At the PBEsol at r2SCAN's lattice level, the magnesium–hydrogen complex (Mg_Ga–Hᵢ) in hexagonal gallium(III) nitride (charge 0, Cs symmetry, local vibrational mode: the highest of 4, mainly a stretch of N-H) shows a harmonic wavenumber of 3152 cm-1.

According to r²SCAN, interstitial potassium (Kᵢ) in ferroelectric orthorhombic hafnium dioxide (remark: a lower state may be missing) has a unpaired electrons (charge +1) of 0.0 and a unpaired electrons (charge 0) of 1.

According to RPBE//r2SCAN+rVV10, the etch step (*Ge)2GeCl2 → the surface without it + GeCl2(g) (GeCl2 leaving; once the site has reacted with 1 Cl2) on Si₀.₅Ge₀.₅(100)-(2×1), with one Cl on each dimer atom (at a site where one Ge atom starts bonded to Cl at 2.14, Cl at 2.25, Ge at 2.43, Ge at 2.53 Å, 1.22 nm² cell) (remark: r2SCAN+rVV10 missed its lab check on desorption; includes the strain of a crowded layer; one random arrangement of the alloy) has a reaction energy (to the separated products) of -1.30 eV and a desorption energy of the gaseous product of -0.18 eV.

At the harmonic transition-state theory on rev-vdW-DF2 level, HCN* → CN* + H* on Al/Ni-terminated NiAl(110) with 7.5 preadsorbed Al(CH₃) per nm² (0.94 nm² cell) (remark: this method missed its lab check on clean surfaces' barriers; the barrier may be too high, as the path starts above the reactants' lowest state; the saddle has no imaginary mode on a rigid slab; the layer rearranges into a higher form than its reference, and a lower one may exist; may be too fast, as any rise to the separated fragments isn't counted) shows a log10 of the reaction probability per collision from the gas (300 °C, if the layer doesn't block it) of -15.8.

At the r²SCAN level, Lu on Al's site paired with one Al vacancy in Al3Lu (Pm-3m) (remark: this method missed its lab check on diffusion in compounds) shows a migration barrier of 1.21 eV and an activation energy of diffusion, formation plus migration (stoichiometric crystal at 300 °C) of 4.51 eV.

At the RPBE ΔSCF on r2SCAN+rVV10 geometries level, a Si atom (bonded to 2 F, and to Co and Si of the surface) of intact adsorbed SiF2 on clean CoSi₂(111) with the surface stacking sequence Si/Co/Si (coverage 0.91 per nm²) (remark: not checked against measurements) shows a core-level Si 2p3/2 binding-energy shift (relative to Si bonded to 2 F in gaseous SiF2, after adding the adsorbate-free surface's work function) of -3.89 eV.

At the PBEsol on rescaled RPBE geometries level, N trapped at a vacancy in Fe (Im-3m) (ferromagnetic, vacancies in equilibrium, under 1 bar each of NH3 and H2, if no compound forms) (remark: not checked against measurements) shows a log10 of the solubility in N atoms per host atom (100 °C) of -26.8, a log10 of the solubility in N atoms per host atom (400 °C) of -13.9 and a log10 of the solubility in N atoms per host atom (800 °C) of -7.8.

At the r2SCAN+rVV10 level, the etch step (*Si)2(*SiH)SiH + HF(g) + NH3(g) → (*Si)2(*SiH)SiF + H2(g) + NH3(g) (HF replacing H, with NH3 as the proton's relay) on H-terminated Si(100)-(2×1), one H per dimer atom (1.18 nm² cell) (remark: this method missed its lab check on barriers; a barrierless path may exist; a higher saddle may lie on the way; the saddle covers only a later part of the step; the saddle covers only part of the step) shows a reverse barrier (from the adsorbed products) of 0.96 eV.

According to optB88-vdW//rev-vdW-DF2, CO adsorbed on Co/Si-terminated CoSi(100) precovered with 3.8 CO per nm² (1.56 nm² cell) (remark: the same calculation in rev-vdW-DF2 missed its lab check on clean surfaces) has an adsorption energy (negative if bound) of -2.05 eV.

At the DD-PBE0 on HSE06 geometries level, the tin–fluorine complex (Sn_Ga–Fᵢ) in monoclinic IGZO (P2/m) (Ga and Zn ordered in rows, charge +1, spin 1/2, about Cs symmetry, nucleus: In with 6 O at 2.16 to 2.26 Å, 5.15 Å from the atom with the most spin) (remark: the isotropic part lacks core polarization) shows an isotropic ¹¹⁵In hyperfine coupling a of -8.30 MHz and an axial ¹¹⁵In hyperfine coupling b (A∥ = a + 2b) of 0.09 MHz.

According to harmonic transition-state theory on RPBE//rev-vdW-DF2, *AlH₃Cl → *AlH₃ + *Cl over Ru(0001) (remark: DFT didn't follow the whole path) has a log10 of the forward rate constant in s⁻¹ (200 °C) of 1.7, a log10 of the forward rate constant in s⁻¹ (300 °C) of 3.6, a log10 of the forward rate constant in s⁻¹ (400 °C) of 4.9 and a log10 of the backward rate constant in s⁻¹ (300 °C, per site at unit coverages) of 9.7.

According to optB88-vdW//rev-vdW-DF2, NHNH(ads) on Mo(321) (remark: the same calculation in rev-vdW-DF2 missed its lab check) has an adsorption energy (negative if bound) of -3.54 eV and a formation energy (against NH3(g) and H2(g)) of -0.37 eV.

According to HSE06 on r2SCAN+rVV10 geometries, polar orthorhombic (Pca21) Hf0.5Zr0.5O2 with Gd on 6.25% of the cation sites, Si on 3.12% of the cation sites and compensating vacancies on 1.56% of the O sites (stress-free, one quasi-random Zr15Hf14Gd2SiO63 cell, uniform polarization reversal with oxygen crossing the cation planes, through Pbcm) (remark: 4f levels left out) has a calculated band gap (at the transition state) of 5.09 eV.

According to LDA, the perovskite modification of SrTiO₃ ((111) film at +2% biaxial strain, space group P1, pseudocubic axes a ≤ b ≤ c, single domain at 0 K and fixed strain) (remark: the same calculation in r2SCAN+rVV10 missed its lab check; functionals give different space groups; seems to include a switch that may be irreversible; the cell is polar, so this may be a frozen ferroelectric's response; omits the quantum motion that keeps real SrTiO3 non-polar) has a permittivity between fields of ±1 MV/cm (normal to the film) of 328, a polarization induced by 1 MV/cm (normal to the film, in the stiffer sense) of 23.78 μC/cm² and an energy density stored at 1 MV/cm (normal to the film, in the stiffer sense) of 7.03 J/cm³.

At the rev-vdW-DF2 level, cod adsorbed on Al-terminated θ-CuAl2(001) (cod: 1,5-cyclooctadiene) shows a zero-point energy change on adsorption of -0.02 eV, a net Bader charge on the adsorbate of -1.34 e, a work function change on adsorption (one adsorbate per 1.46 nm²) of 0.00 eV and a highest harmonic wavenumber of the adsorbate of 3052 cm-1.

At the RPBE level, cubic iridium (Fm3̄m) (under a constant hydrostatic tension of 2 GPa, in shear on (111) along [11-2], other stresses relaxed, stress and strain counted from the hydrostatic state) shows a true shear stress (at 1.4% shear strain) of 2.56 GPa, a true shear stress (at 3.5% shear strain) of 6.26 GPa, a true shear stress (at 7% shear strain) of 11.6 GPa and a true shear stress (at 10.5% shear strain) of 15.6 GPa.

According to LAK ΔSCF on r2SCAN geometries, a Hf atom (bonded to 6 O at 2.02 to 2.64 Å and 1 N at 2.23 Å; 2.5 Å into the monoclinic HfO2(001) from the electrode's outer plane) in a stack of m-HfO₂(001) between two TaN(001) contacts (remark: atoms' shifts narrowly missed their lab check; one small model of the interface; the stack has a lower, rebuilt form; a final state screened by an electron from the metal, up to 1 eV under the poorly screened one; the oxide's binding energies are probably too high) has a difference of the Hf 4f binding energy from that of gaseous HfF4 (the solid's counted from the Fermi level, and the gas's from the vacuum level) of -7.88 eV.

According to ωB97X-D3(BJ), the gas-phase reaction MoF6 + Si(NH2)4 → Mo(NH2)F5 + SiF(NH2)3 (second reactant: a molecular model of an amino group; surface modeled: silicon nitride) has a reaction entropy at 298 K and 1 bar of 37.2 J/(mol K) and a zero-point contribution to the reaction enthalpy of 0.4 kJ/mol.

According to r²SCAN, Cl substituting for Ni at the metastable form of the coincidence interface of Si-terminated NiSi2(111) with N-terminated TiN(111) (one solute atom per 0.88 nm², matched at 7:12 surface cells, rotated by 10.9°, TiN strained by -2.8% and -2.8%) (remark: not checked against measurements; an idealized interface, with no sites tried inside the TiN; the clean interface may be only metastable; the solute relaxes over 1 Å off that site) has a segregation energy from a substitutional site in bulk NiSi2 (negative if bound) (most stable site) of -4.30 eV.

According to ωB97M-V//ωB97X-D3(BJ), the gas-phase dissociative electron attachment e⁻ + C6F12O → i-C3F7 + CF3CF2CO⁻ (parent molecule: perfluoro(2-methyl-3-pentanone)) (remark: not checked against measurements) has a thermochemical threshold energy at 0 K of 1.48 eV.

According to B2GP-PLYP-D3(BJ)//ωB97X-D3(BJ), the gas-phase dissociative electron attachment e⁻ + ZnMe(SiMe3) → ZnMe + SiMe3⁻ (remark: not checked against measurements) has a thermochemical threshold energy at 0 K of 2.09 eV.

According to B2GP-PLYP-D3(BJ)//ωB97X-D3(BJ), the dissociative attachment process e + MoF₃Cl → F + MoF₂Cl⁻ in the gas phase (remark: not checked against measurements) has a thermochemical threshold energy at 0 K of 2.89 eV.

According to r²SCAN, interstitial N₂ in amorphous In-Ga-O (In:Ga = 2:1) (charge 0, as an N2 molecule, with N bonded to no metal, and N bonded to no metal) (remark: a learned potential made the glass) has a N-N bond length of 1.093 Å, a highest harmonic wavenumber of the defect's atoms, with the host held of 2389 cm-1 and a mean Bader charge of that N of -0.05 e.

At the r²SCAN level, a near-interface O vacancy with added NH, for a-Al₂O₃ on a-InGaZnO₄ (2.0 Å into the amorphous Al2O3 from interface 1) (remark: one site in one model; shallow levels aren't counted; a charge that is stable in HSE06 wasn't tried in r2SCAN) shows a stable charge with the Fermi level at the VBM of amorphous InGaZnO4 of 1 e and a stable charge with the Fermi level at the CBM of amorphous InGaZnO4 of 0.00 e.